{"compound": "chalcopyrite magnesium germanium arsenide", "system": "under an applied pressure of 1 GPa", "method": "GLLB-SC", "harmonic mean of the directional hole effective masses [m_e]": 0.222}